Ba2CdHgTe4 (Pmn21) by PBEsol => volume 36.6 Å³ per atom
orthorhombic H₂Mg₂SiO₅ (Imm2, #44), (001)-plane biaxial strain: -1% by PBEsol => mean electron mass 0.46 electron masses